First-principles data

When monoclinic ordered In0.5Ga0.5As (Cm) ([010] axis strained uniaxially by +0.8%) is calculated with LDA, the cell volume per atom is 24.9 Å3/atom.